Relaxed structures from a DFT study of Nb on Si's site at the C core of the 30° Shockley partial in SiC (F-43m)

They can include metastable forms and reference structures, such as a clean host or a free molecule. Learned potentials proposed many of the starting structures, and made any amorphous part.

The defect in the dipole's cell (C288NbSi287, net moment 1 μB), relaxed in r2SCAN:
576
Lattice="16.4965 -15.1155 0.7512 15.6266 15.1155 -0.6638 0 0 12.3218" pbc="T T T"
C 9.609 7.231 -0.27
Si 20.342 5.344 -0.167
C 20.322 7.222 -0.174
Si 11.406 7.854 -0.187
Si 22.092 7.856 -0.23
C 11.423 9.749 -0.166
C 16.854 2.197 -0.054
Si 13.276 2.827 -0.091
Si 18.618 2.83 -0.08
C 13.226 4.712 -0.141
C 18.573 4.713 -0.124
Si 15.006 5.337 -0.121
C 14.987 7.222 -0.132
Si 16.766 7.846 -0.128
C 16.768 9.73 -0.104
Si 18.544 10.35 -0.126
Si 13.219 10.37 -0.106
C 18.559 12.227 -0.076
Si 11.678 0.304 0.029
C 13.266 12.261 -0.035
Si 15.064 12.896 -0.016
C 9.991 -0.356 0.084
Si 9.989 -2.252 0.209
Si 20.632 -2.187 0.18
C 22.519 -5.331 0.32
C 8.28 -3.018 0.326
C 24.32 -2.759 0.335
C 6.463 -5.395 0.449
Si 8.257 -4.83 0.35
Si 24.314 -4.68 0.389
Si 4.699 -2.28 0.509
C 4.708 -0.428 0.553
Si 26.148 -2.173 0.654
Si 3.054 0.305 0.741
C 31.677 -0.323 0.848
Si 29.925 0.317 0.899
C 3.245 2.202 0.929
C 26.302 -0.285 0.956
Si 5.06 2.832 1
C 7.434 -0.554 1.068
Si 26.523 2.894 1.137
C 5.099 4.726 1.066
C 26.546 4.764 1.168
Si 6.911 5.327 1.198
Si 8.711 7.878 1.244
C 8.789 2.155 1.329
C 24.752 2.347 1.257
C 10.53 4.707 1.332
Si 22.996 5.386 1.285
C 22.985 7.253 1.292
Si 10.573 2.815 1.387
Si 21.272 2.845 1.401
C 15.905 4.711 1.427
C 21.236 4.727 1.364
Si 12.318 5.337 1.383
Si 17.679 5.339 1.417
C 12.307 7.228 1.367
C 17.659 7.223 1.407
Si 19.435 7.849 1.378
Si 14.094 7.852 1.406
C 14.106 9.742 1.433
C 19.432 9.731 1.398
Si 15.891 10.367 1.448
C 23.087 -0.309 1.491
Si 9.01 0.27 1.539
C 14.182 2.196 1.473
C 19.516 2.205 1.465
Si 15.953 2.826 1.474
C 15.932 12.258 1.51
Si 17.719 12.889 1.497
C 12.525 -0.323 1.612
C 17.845 -0.317 1.583
Si 14.281 0.311 1.58
Si 19.6 0.32 1.551
Si 24.726 0.528 1.592
C 14.401 -12.902 1.695
Si 16.185 -12.272 1.677
C 16.232 -10.381 1.735
Si 18.018 -9.754 1.749
C 14.446 -5.346 1.749
Si 16.22 -4.718 1.738
C 16.173 -2.833 1.686
Si 12.608 -2.208 1.698
Si 17.942 -2.202 1.683
Si 12.691 -9.737 1.779
C 12.691 -7.856 1.794
C 18.032 -7.863 1.768
Si 14.465 -7.231 1.765
Si 19.82 -7.235 1.805
C 19.811 -5.344 1.783
Si 10.887 -4.734 1.807
Si 21.597 -4.71 1.831
C 10.853 -2.85 1.766
C 21.556 -2.821 1.765
Si 7.372 -2.304 1.804
Si 23.333 -2.158 1.786
C 23.417 -7.88 1.923
Si 9.137 -7.251 1.891
C 9.126 -5.384 1.899
C 25.22 -5.327 1.966
Si 5.578 -4.759 2.006
C 5.586 -2.871 2.033
Si 27.026 -4.724 2.113
C 27.065 -2.832 2.189
Nb 5.843 0.285 2.168
Si 28.882 -2.215 2.264
C 2.187 -0.328 2.281
Si 0.438 0.314 2.328
C 29.027 -0.322 2.418
Si 27.295 0.324 2.505
C 27.378 2.225 2.646
C 6.022 2.312 2.579
Si 25.662 5.384 2.73
Si 7.852 2.791 2.811
Si 23.891 2.947 2.825
C 7.835 4.699 2.778
C 23.878 4.799 2.814
Si 9.62 5.339 2.846
C 9.616 7.242 2.812
Si 22.096 7.866 2.848
C 22.164 2.224 2.941
C 13.222 4.708 2.941
Si 20.344 5.348 2.912
C 14.988 7.223 2.949
C 20.325 7.229 2.907
Si 11.409 7.862 2.894
C 11.423 9.756 2.915
Si 22.223 0.332 3.041
C 11.485 2.187 2.969
C 16.857 2.198 3.025
Si 13.268 2.821 2.992
Si 18.62 2.831 3
C 18.575 4.715 2.956
Si 15.004 5.336 2.96
Si 16.769 7.85 2.953
C 16.775 9.737 2.977
Si 13.217 10.374 2.976
Si 18.555 10.362 2.958
C 13.259 12.265 3.048
C 18.589 12.251 3.012
C 15.191 -0.32 3.125
C 20.486 -0.309 3.119
Si 11.58 0.304 3.123
Si 16.945 0.312 3.109
Si 15.055 12.898 3.066
C 17.06 -12.904 3.207
Si 18.856 -12.274 3.225
C 13.51 -2.839 3.238
C 18.854 -2.831 3.249
Si 15.271 -2.205 3.213
C 9.779 -0.341 3.196
Si 13.528 -12.265 3.254
C 13.568 -10.376 3.304
C 18.907 -10.382 3.291
Si 15.347 -9.748 3.283
C 15.355 -7.86 3.302
Si 11.803 -7.235 3.345
Si 17.136 -7.233 3.304
C 11.786 -5.357 3.333
C 17.121 -5.346 3.287
Si 13.552 -4.722 3.289
Si 18.901 -4.717 3.306
Si 9.942 -2.218 3.298
Si 20.628 -2.193 3.265
Si 20.702 -9.755 3.352
C 10.034 -7.868 3.405
C 20.722 -7.859 3.361
Si 22.518 -7.233 3.436
C 22.522 -5.325 3.4
Si 8.22 -4.736 3.44
C 8.181 -2.817 3.429
C 24.331 -2.748 3.411
C 6.457 -5.374 3.528
Si 24.318 -4.674 3.468
Si 4.747 -2.252 3.647
Si 26.178 -2.184 3.732
Si 3.098 0.312 3.844
C 4.831 -0.387 3.861
C 31.651 -0.321 3.934
C 26.418 -0.317 4.048
Si 29.903 0.318 3.989
Si 24.773 0.527 3.957
C 3.258 2.211 4.006
Si 5.071 2.855 4.099
Si 26.538 2.901 4.222
C 5.1 4.741 4.16
C 26.552 4.769 4.249
C 24.781 2.341 4.342
Si 6.91 5.335 4.278
Si 8.711 7.881 4.324
C 8.761 2.141 4.43
C 10.523 4.699 4.416
C 21.235 4.728 4.444
Si 22.994 5.389 4.371
C 12.305 7.225 4.447
C 22.984 7.255 4.371
C 19.513 2.205 4.546
Si 10.56 2.802 4.479
Si 21.268 2.846 4.484
C 15.905 4.71 4.508
Si 12.315 5.333 4.465
Si 17.679 5.338 4.497
C 17.658 7.221 4.488
Si 19.433 7.846 4.459
Si 14.093 7.851 4.486
C 14.106 9.741 4.512
C 19.429 9.725 4.482
Si 15.892 10.368 4.527
C 23.196 -0.272 4.597
Si 14.282 0.309 4.64
Si 19.589 0.32 4.64
C 14.184 2.195 4.551
Si 15.954 2.825 4.553
C 15.929 12.258 4.587
Si 17.712 12.897 4.574
C 12.529 -0.327 4.657
C 17.837 -0.317 4.667
C 14.393 -12.901 4.777
Si 16.178 -12.269 4.758
C 16.229 -10.379 4.815
Si 18.016 -9.749 4.831
C 18.033 -7.859 4.849
Si 14.467 -7.23 4.846
C 14.447 -5.346 4.831
Si 16.22 -4.719 4.819
C 10.855 -2.857 4.822
C 16.172 -2.834 4.768
C 21.573 -2.807 4.845
Si 12.609 -2.212 4.764
Si 17.94 -2.202 4.766
Si 8.915 0.266 4.805
Si 12.695 -9.734 4.86
C 12.694 -7.855 4.876
Si 19.821 -7.23 4.888
C 9.127 -5.384 4.943
C 19.815 -5.338 4.864
Si 10.889 -4.737 4.873
Si 21.604 -4.701 4.912
Si 23.363 -2.139 4.874
C 23.418 -7.874 5.004
Si 9.137 -7.251 4.951
C 25.219 -5.325 5.047
Si 5.576 -4.775 5.099
Si 7.333 -2.294 5.083
Si 27.025 -4.724 5.199
C 5.579 -2.913 5.152
C 27.06 -2.832 5.283
C 2.167 -0.321 5.349
Si 28.876 -2.209 5.353
Si 0.429 0.318 5.399
Si 5.695 0.295 5.413
C 29.003 -0.315 5.521
Si 27.248 0.336 5.605
C 5.951 2.184 5.635
C 7.327 -0.486 5.674
C 27.377 2.229 5.732
Si 25.658 5.385 5.808
Si 7.799 2.764 5.885
Si 23.896 2.905 5.893
C 7.808 4.678 5.857
C 23.882 4.776 5.888
Si 9.607 5.326 5.927
C 9.609 7.233 5.891
Si 22.094 7.855 5.93
C 11.504 2.187 6.048
C 22.161 2.225 6.016
C 13.226 4.711 6.021
C 18.573 4.713 6.037
Si 15.006 5.338 6.04
Si 20.342 5.345 5.993
C 14.988 7.224 6.03
C 20.323 7.223 5.987
Si 16.768 7.85 6.033
Si 11.406 7.855 5.974
C 11.423 9.749 5.995
Si 18.549 10.361 6.037
Si 22.257 0.344 6.104
C 16.855 2.197 6.106
Si 13.276 2.826 6.071
Si 18.618 2.83 6.081
C 16.771 9.736 6.058
Si 13.218 10.371 6.055
C 18.567 12.247 6.091
C 13.264 12.262 6.127
Si 15.061 12.898 6.147
C 15.175 -0.319 6.206
C 20.502 -0.303 6.182
Si 11.665 0.301 6.192
Si 16.936 0.311 6.19
C 17.057 -12.901 6.284
Si 13.527 -12.266 6.339
Si 18.854 -12.268 6.303
C 13.502 -2.836 6.318
C 18.857 -2.829 6.328
Si 15.265 -2.204 6.293
Si 20.632 -2.186 6.341
C 9.969 -0.361 6.256
C 13.568 -10.376 6.385
C 18.905 -10.377 6.371
Si 15.347 -9.749 6.365
Si 20.699 -9.75 6.436
C 15.356 -7.861 6.383
C 20.72 -7.856 6.446
Si 11.799 -7.233 6.425
Si 17.137 -7.233 6.386
C 11.779 -5.353 6.413
C 17.122 -5.345 6.368
Si 13.548 -4.721 6.369
Si 18.903 -4.716 6.386
Si 9.987 -2.252 6.374
C 10.026 -7.857 6.483
Si 22.516 -7.234 6.518
C 22.52 -5.328 6.483
Si 8.255 -4.818 6.514
C 8.273 -2.995 6.501
C 24.321 -2.758 6.496
C 6.466 -5.398 6.609
Si 24.315 -4.678 6.551
Si 4.705 -2.236 6.71
Si 26.148 -2.173 6.815
C 4.724 -0.339 6.857
Si 3.036 0.319 6.922
C 31.668 -0.321 7.016
C 26.302 -0.285 7.117
Si 29.919 0.318 7.064
C 3.233 2.212 7.089
Si 5.054 2.825 7.162
C 5.097 4.718 7.236
Si 26.523 2.893 7.297
C 26.546 4.764 7.328
C 7.366 -0.504 7.424
C 24.751 2.347 7.417
Si 6.904 5.323 7.36
Si 22.996 5.383 7.445
Si 8.708 7.875 7.405
C 8.786 2.146 7.484
Si 10.568 2.81 7.548
C 10.526 4.703 7.493
C 21.237 4.726 7.524
Si 12.315 5.335 7.544
C 12.305 7.226 7.528
C 22.987 7.248 7.451
Si 19.434 7.847 7.538
C 14.183 2.195 7.634
C 19.516 2.204 7.626
Si 15.954 2.825 7.635
Si 21.272 2.844 7.562
C 15.905 4.71 7.588
Si 17.679 5.338 7.577
C 17.659 7.222 7.568
Si 14.093 7.851 7.567
C 14.105 9.741 7.594
C 19.431 9.728 7.558
Si 15.891 10.368 7.609
C 17.845 -0.317 7.743
C 23.086 -0.309 7.652
Si 9.002 0.267 7.717
Si 14.282 0.31 7.738
Si 19.6 0.32 7.711
C 15.93 12.259 7.672
Si 17.716 12.893 7.66
Si 16.181 -12.27 7.84
C 16.173 -2.833 7.846
Si 17.942 -2.202 7.844
C 12.528 -0.326 7.768
Si 24.726 0.529 7.753
C 14.398 -12.901 7.858
C 16.23 -10.38 7.898
Si 18.016 -9.752 7.914
Si 12.691 -9.737 7.94
C 18.031 -7.861 7.932
Si 14.465 -7.231 7.925
C 14.447 -5.347 7.909
C 19.81 -5.342 7.947
Si 16.22 -4.718 7.898
C 10.859 -2.856 7.924
C 21.556 -2.821 7.926
Si 12.611 -2.211 7.856
Si 23.333 -2.158 7.947
C 12.692 -7.857 7.954
Si 9.139 -7.254 8.048
Si 19.818 -7.233 7.971
Si 10.89 -4.738 7.965
Si 21.597 -4.709 7.994
Si 7.36 -2.312 7.985
C 23.415 -7.882 8.086
C 9.13 -5.388 8.053
C 25.219 -5.329 8.128
Si 5.578 -4.771 8.164
C 5.591 -2.901 8.191
Si 27.025 -4.726 8.275
Si 5.796 0.27 8.289
C 27.063 -2.833 8.351
Si 28.88 -2.216 8.426
C 2.178 -0.328 8.45
Si 0.433 0.315 8.496
C 29.023 -0.322 8.581
Si 27.292 0.324 8.668
C 5.991 2.151 8.689
C 27.377 2.225 8.808
Si 7.82 2.745 8.95
C 7.814 4.665 8.934
Si 25.662 5.382 8.89
Si 23.891 2.946 8.986
C 23.878 4.797 8.975
Si 9.608 5.322 9.006
C 9.608 7.229 8.972
Si 22.097 7.858 9.006
C 11.487 2.184 9.127
C 22.164 2.224 9.102
C 13.221 4.707 9.101
C 18.575 4.714 9.116
Si 15.004 5.335 9.121
Si 20.344 5.346 9.072
C 14.988 7.223 9.11
C 20.325 7.225 9.066
Si 16.769 7.85 9.113
Si 11.404 7.855 9.055
C 16.777 9.738 9.137
C 11.419 9.751 9.076
Si 13.215 10.371 9.137
Si 18.558 10.362 9.116
Si 22.223 0.332 9.202
C 16.858 2.198 9.185
Si 13.269 2.82 9.152
Si 18.62 2.831 9.161
C 13.256 12.263 9.209
C 18.598 12.254 9.168
Si 15.053 12.896 9.227
C 9.809 -0.349 9.348
C 15.194 -0.32 9.284
C 20.485 -0.309 9.28
Si 11.594 0.301 9.281
Si 16.946 0.312 9.269
C 17.056 -12.904 9.37
Si 13.527 -12.265 9.416
Si 18.853 -12.275 9.387
Si 15.345 -9.748 9.446
C 17.12 -5.345 9.45
Si 13.553 -4.723 9.449
C 13.512 -2.84 9.398
C 18.853 -2.83 9.411
Si 15.272 -2.205 9.373
Si 20.628 -2.193 9.426
C 13.566 -10.375 9.466
C 18.904 -10.384 9.455
Si 20.702 -9.764 9.515
C 15.354 -7.86 9.464
C 20.721 -7.865 9.525
Si 11.803 -7.237 9.506
Si 17.135 -7.233 9.467
C 11.788 -5.359 9.493
Si 18.9 -4.716 9.468
Si 9.951 -2.227 9.454
C 10.034 -7.871 9.564
Si 22.516 -7.238 9.598
C 22.521 -5.328 9.562
Si 8.225 -4.753 9.595
Si 24.317 -4.677 9.63
C 8.192 -2.843 9.58
C 24.329 -2.749 9.573
C 6.461 -5.388 9.684
Si 4.767 -2.253 9.776
Si 26.177 -2.185 9.893
C 4.939 -0.358 9.866
Si 3.14 0.297 9.975
C 31.646 -0.323 10.096
Si 24.772 0.527 10.119
C 26.416 -0.318 10.21
Si 29.9 0.318 10.152
C 3.261 2.193 10.162
Si 5.075 2.799 10.233
C 5.107 4.701 10.309
Si 26.537 2.901 10.384
C 26.551 4.769 10.411
Si 6.908 5.317 10.436
C 24.781 2.341 10.504
Si 22.993 5.388 10.533
C 22.984 7.253 10.533
Si 8.708 7.874 10.485
C 8.758 2.125 10.579
Si 10.557 2.797 10.633
Si 21.268 2.846 10.645
C 10.52 4.694 10.575
C 21.234 4.727 10.605
Si 12.313 5.33 10.625
C 12.303 7.222 10.607
C 17.657 7.219 10.648
Si 14.092 7.849 10.647
Si 19.432 7.843 10.618
C 19.428 9.72 10.64
C 14.186 2.196 10.711
C 19.512 2.205 10.707
Si 15.955 2.825 10.713
C 15.905 4.71 10.668
Si 17.679 5.337 10.657
C 14.105 9.739 10.672
Si 15.891 10.366 10.687
C 15.93 12.256 10.745
Si 17.717 12.889 10.729
C 12.54 -0.327 10.817
C 17.837 -0.317 10.828
C 23.195 -0.273 10.758
Si 14.288 0.31 10.8
Si 19.588 0.321 10.802
C 14.392 -12.902 10.938
Si 16.178 -12.27 10.92
C 16.171 -2.833 10.93
Si 12.612 -2.212 10.925
Si 17.939 -2.201 10.927
Si 8.952 0.252 10.937
C 16.228 -10.38 10.978
Si 18.015 -9.752 10.993
Si 12.693 -9.734 11.022
C 12.692 -7.854 11.038
C 18.031 -7.86 11.011
Si 14.465 -7.23 11.008
Si 19.82 -7.232 11.048
C 14.446 -5.346 10.993
C 19.814 -5.339 11.025
Si 10.89 -4.741 11.034
Si 16.219 -4.718 10.981
C 10.859 -2.86 10.981
C 21.572 -2.808 11.006
Si 23.362 -2.14 11.035
Si 9.139 -7.258 11.111
C 9.131 -5.395 11.101
Si 21.603 -4.703 11.073
C 23.416 -7.887 11.164
C 25.218 -5.33 11.208
Si 5.578 -4.788 11.248
Si 7.354 -2.332 11.215
C 5.589 -2.93 11.286
Si 27.023 -4.727 11.36
C 27.059 -2.834 11.444
Si 28.875 -2.21 11.514
C 2.186 -0.328 11.485
Si 0.44 0.314 11.548
Si 5.742 0.253 11.497
C 7.384 -0.523 11.738
C 29.001 -0.316 11.683
Si 27.247 0.336 11.767
C 5.967 2.152 11.8
C 27.377 2.229 11.894
Si 7.808 2.756 12.042
C 7.81 4.671 12.016
Si 25.657 5.386 11.971
Si 23.896 2.905 12.055
C 23.881 4.777 12.05
Si 9.608 5.324 12.087
C 11.505 2.19 12.206
C 22.16 2.225 12.177
C 20.502 -0.303 12.344
Si 22.257 0.343 12.265
C 17.062 -12.905 12.443
C 15.176 -0.318 12.369
Si 16.936 0.312 12.352
Si 13.526 -12.266 12.5
Si 18.861 -12.28 12.459
C 13.567 -10.376 12.547
C 18.908 -10.387 12.529
Si 15.346 -9.749 12.527
C 15.356 -7.861 12.544
Si 17.136 -7.233 12.547
C 17.122 -5.345 12.529
Si 13.547 -4.719 12.531
Si 18.902 -4.716 12.547
C 13.501 -2.835 12.481
C 18.856 -2.829 12.489
Si 15.265 -2.204 12.455
Si 20.703 -9.763 12.586
C 10.025 -7.856 12.647
C 20.721 -7.865 12.6
Si 11.798 -7.232 12.588
C 11.777 -5.351 12.576
Si 22.516 -7.239 12.676
